Simulation summary

With HISS, we obtain for the (001) surface of B19 MoRh (Pmma) (19.1 Å film) a density of states within about 0.2 eV of the Fermi energy of 0.659 states/eV per atom.
Calculations on NiZn2Al6 (10-10) (P-62m) (film 11.9 angstroms in thickness) with r2SCAN+rVV10 yield a density of states within about 0.2 eV of the Fermi energy of 0.321 states/eV per atom.
Calculations on Pt2AuZn3 (P4/mmm) with hybrid DFT (HSE06) yield a density of states within about 0.2 eV of the Fermi energy of 0.224 states/eV per atom.
Calculations on Mg3La3Pd2In (P-62m) with DFT (PBEsol) yield a density of states within about 0.2 eV of the Fermi energy of 0.630 states/eV per atom, a Hill-averaged shear modulus GH of 24.87 GPa, a VRH Young's modulus of 65.46 GPa, a c11 of 80.83 GPa, a c12 of 38.52 GPa and a c13 of 51.13 GPa.
With DFT (PBEsol), we obtain for Ba5Sr4Mg (101) (P4/mmm) (film 12.9 angstroms in thickness) a density of states within about 0.2 eV of the Fermi energy of 1.634 states/eV per atom.
With DFT (r2SCAN), we obtain for HfZr5N5 (100) (C2/m) (film 4.8 angstroms in thickness) a density of states within about 0.2 eV of the Fermi energy of 0.526 states/eV per atom.
With r2SCAN+D3(BJ), we obtain for Ca2Mg3Y (110) (P4/mmm) (film 10.8 angstroms in thickness) a density of states within about 0.2 eV of the Fermi energy of 0.871 states/eV per atom.
With DFT (PBEsol), we obtain for Ni3CuSn3 (Cm) a density of states within about 0.2 eV of the Fermi energy of 0.525 states/eV per atom, a Hill-averaged shear modulus GH of 38.87 GPa, a VRH Young's modulus of 105.0 GPa, a Poisson's ratio (Voigt–Reuss–Hill average) of 0.351, a longitudinal wave velocity of the polycrystalline aggregate of 4.382 km s⁻¹ and a transverse acoustic velocity vT in polycrystalline form of 2.102 km s⁻¹.
With DFT (r2SCAN), we obtain for Fe2PtPd (110) (P4/mmm) (film 9.5 angstroms in thickness) a density of states within about 0.2 eV of the Fermi energy of 0.718 states/eV per atom, a spin polarisation in the vicinity of the Fermi level of -56.48 % and a maximum local spin moment of 3.327 μ_B.
Calculations on SrRhZn (100) (P4/nmm) (film 4.5 angstroms in thickness) with hybrid DFT (HSE06) (remark: doubtful) yield a density of states within about 0.2 eV of the Fermi energy of 0.417 states/eV per atom.
Calculations on Ta2NbW2Mo4 (100) (C2/m) (film 6.4 angstroms in thickness) with DFT (PBEsol) yield a density of states within about 0.2 eV of the Fermi energy of 0.978 states/eV per atom.
Calculations on Pd4P (110) (I4_1/a) (film 7.2 angstroms in thickness) with r2SCAN+rVV10 yield a density of states within about 0.2 eV of the Fermi energy of 0.473 states/eV per atom.
With r2SCAN-L, we obtain for TiRu3Al2 (Cmmm) a density of states within about 0.2 eV of the Fermi energy of 0.682 states/eV per atom.
With SCAN+rVV10, we obtain for RhAl8 (I4/mmm) a density of states within about 0.2 eV of the Fermi energy of 0.460 states/eV per atom.
Calculations on V4Mo5 (I4/mmm) with HSEsol yield a density of states within about 0.2 eV of the Fermi energy of 0.554 states/eV per atom.
Calculations on Sc6MoAs2 (10-10) (P-62m) (film 18.8 angstroms in thickness) with hybrid DFT (HSE06) yield a density of states within about 0.2 eV of the Fermi energy of 0.432 states/eV per atom.